First-principles data

crystal  space group  case  theory  result  measured
tetragonal Fe6CoPt  P4/mmm  +1% biaxial strain in the (001) plane  DFT-PBE  N(E) within ~0.2 eV of E_F 0.573 states/eV per atom; spin polarisation near the Fermi level -40.97 %; maximum local spin moment 2.765 μ_B  -
BiFeO3  P4mm  -0.8% biaxial strain in the (001) plane  mBJ  magnetic moment 0.00 μB/atom  BiFeO3 (perovskite): saturation moment per atom 0.01 μB (in a saturating field, 5 K, weak ferromagnetism of canted antiferromagnet, epitaxial film, SQUID magnetometry)